Simulation summary

- Na2Co5Mo4O16Cl4 [P-1]: r2SCAN+U stiffness coefficient c44 23.8 GPa, stiffness coefficient c55 26.0 GPa, stiffness coefficient c66 21.7 GPa, stiffness coefficient c14 -3.7 GPa, stiffness coefficient c15 -1.6 GPa, stiffness coefficient c16 -2.9 GPa
- ScZr2Cu [P4mm]: DFT-r2SCAN perceptual lightness L* 79, a* value 3, CIE 1976 b* coordinate 2, CIE 1976 a,b chroma 4
- BaMg3Pd [Pm-3m]: DFT-r2SCAN reflectivity for light of wavelength 450 nm 47 %, reflectivity for light of wavelength 550 nm 46 %, reflectivity for light of wavelength 633 nm 43 %, reflectivity for light of wavelength 650 nm 42 %
- La4AuSe2S [P2/m]: r2SCAN+rVV10 perceptual lightness L* 59, a* value 21, CIE 1976 b* coordinate 17, CIE 1976 a,b chroma 27
- O'3-NaMnO2: r2SCAN+U stiffness coefficient c44 64.6 GPa, stiffness coefficient c55 60.7 GPa, stiffness coefficient c66 72.0 GPa, stiffness coefficient c15 16.7 GPa, stiffness coefficient c25 12.4 GPa, stiffness coefficient c35 17.4 GPa
- Ba2YScS5 [Cmc21]: r2SCAN+rVV10 electron m* (∥ a) 0.36 m_0, electron mass parallel to the c-axis 0.51 m_0, me* along b 1.2 m_0
- ScHfNi2Sn2 [P3m1]: DFT-r2SCAN average Sc Bader charge 1.54 e, average Hf Bader charge 1.54 e, average Ni Bader charge -0.91 e, average Sn Bader charge -0.63 e
- Ag2Pt2O7 [Fd-3m]: DFT-HSE06 magnitude of the largest O magnetic moment within atomic spheres 0.25 μ_B, magnitude of the largest Pt magnetic moment within atomic spheres 0.20 μ_B, magnitude of the largest Ag magnetic moment within atomic spheres 0.11 μ_B